Calculated properties

According to LAK with a full core hole on r²SCAN geometries, an O atom (neighbours Zn at 1.89 Å (which has 3 O), Ga at 1.92 Å (4 O), Ga at 2.13 Å (5 O), In at 2.22 Å (5 O); 1.81 Å from the defect) at an O vacancy (charge +2; the missing O was bonded to 1 In, 1 Ga and 2 Zn; nearest metals Zn at 2.0 Å, Ga at 2.1 Å, Zn at 2.1 Å, In at 2.9 Å and Zn at 3.1 Å) in low-density a-InGaZnO4 (ρ = 4.75 g/cm³) (1 eV broadening applied, energy calibrant: measured ZnO peak) (remark: such values missed their lab check; a learned potential made the glass) has an O K-edge XANES peak energy (peak 5 of 5) of 545.0 eV.
According to HSE06 hybrid DFT, Se incorporated on the C sublattice (Se_C) in 4H-SiC (4H host, defect with net charge +2 on the hexagonal carbon lattice site) has an on-site force constant of Se along the softest direction of 22.3 eV/Å², an on-site force constant of Se along the intermediate principal axis of 22.6 eV/Å² and an on-site IFC of Se (stiffest axis) of 22.6 eV/Å².
According to r²SCAN+rVV10, pseudomorphic V/Pd(111) has a minimum principal heteroepitaxial strain from its own bcc (110) lattice (positive for tension) of -7.5 %, an ε1 relative to its own bcc (110) (principal misfit strains ε1 ≥ ε2, tension positive) of 13.2 % and a lattice mismatch strain of the film against fcc (111) at the same volume per atom (positive if the film is stretched) of 3.8 %.
According to optB88-vdW//rev-vdW-DF2, the reaction Si2* → 2 Si* on Al/Co-terminated CoAl(110) (remark: not checked against measurements) has an energy change of the surface reaction, each species adsorbed on its own of -0.18 eV.
According to ωB97M-V//ωB97X-D3(BJ), the gas-phase dipolar dissociation e⁻ + AsH(SiH3) → AsH⁻ + SiH3⁺ + e⁻ (remark: not checked against measurements) has a 0 K thermochemical threshold energy of 9.55 eV.
According to RPBE//rev-vdW-DF2, rhodium (211) substrate carrying an adsorbed layer of atomic fluorine (simulation cell of 1.07 nm² in the surface plane) (remark: the surface itself rearranges) has an average formation energy per adsorbate with respect to F2 gas, 15.0 adsorbates/nm² of -2.01 eV.
At the ωB97M-V/SMD//B3LYP-D4 with no outer waters level, aqueous [Ni(HO2)(OH)(H2O)4] (octahedral, triplet, ligand bound by 1 O, protonated at O; ligand, in any protonation state: peroxide) shows a net atomic charge of nickel from intrinsic atomic orbitals of 1.36 e, an IAO fragment charge of the HO2 ligand of -0.91 e, a net IAO charge on coordinated hydroxide of -0.73 e, a mean IAO charge of the aqua ligands of 0.07 e, an IAO partial charge of the most positively charged hydrogen atom of 0.430 e and a spin population on Ni of 1.75.
At the r²SCAN+rVV10 level, the reaction Si-O + NH3 → Si-NH2 + H-O of one molecule with one Si-O bond in phosphosilicate glass with one P to eight Si (modelled as Si32P4O74) (at one 1.6 Å bond picked as typical, with the attacked Si bonded to 4 O, and the leaving O to 2 Si at an angle of 161° to the bond) (remark: the glass is a bond-switching model; other bonds change too; the attacked bond doesn't fully break) shows a ZPE correction to the reaction energy (from the gas-phase molecule and pristine glass) of 0.14 eV.